Simulation summary

Formula & Case & Method & Remark & E_seg at the most favorable segregation site, relative to a substitutional site in bulk Ru (negative if bound) [eV] \\
\hline
Si at the symmetric [1-100] tilt grain boundary with (11-21) boundary plane in hcp Ru & area per solute atom of 0.84 nm² & RPBE & the same calculation in r2SCAN missed its lab check & -0.71 \\